Computed values

Calculations on Ca5 Ga1 Mg4 (P4/mmm) with DFT (r2SCAN) yield an interband ε2 (0.5 eV) of 46, an interband ε2 (0.75 eV) of 14, an interband ε2 (1 eV) of 7.9, an interband ε2 (1.25 eV) of 9.7, an interband ε2 (1.5 eV) of 13 and an interband ε2 (2 eV) of 9.0.

Calculations on Ag2 Ca2 Cu15 (R3̄m) with DFT (r2SCAN) yield an interband ε2 (3 eV) of 8.3 and an interband ε2 (5 eV) of 4.3.

Calculations on PdHg4 (Im-3m) with DFT (r2SCAN) yield an interband ε2 (0.5 eV) of 42, an interband ε2 (0.75 eV) of 50, an interband ε2 (1 eV) of 54, an interband ε2 (1.25 eV) of 52, an interband ε2 (1.5 eV) of 28 and an interband ε2 (2 eV) of 10.

With DFT (r2SCAN), we obtain for Ge1 Ir1 Sc2 (P2₁/m) an interband ε2 (3 eV) of 14 and an interband ε2 (5 eV) of 12.